Calculated properties

Calculations on YPt2Ga2 (I4/mmm) with r2SCAN yield a number of electrons in occupied 4d states per Y atom of 1.8, an occupied Y 4d band center relative to the Fermi level of -2.89 eV, a number of electrons in occupied 5d states per Pt atom of 9.0, an occupied Pt 5d band center relative to the Fermi level of -3.82 eV, a number of electrons in occupied 4s states per Ga atom of 1.1 and an occupied Ga 4s band center relative to the Fermi level of -7.21 eV.